| crystal | system | functional | computed band gap [eV] |
|---|---|---|---|
| macedonite (PTO) | (110)-plane biaxial strain: +1% | GLLB-SC | 3.30 |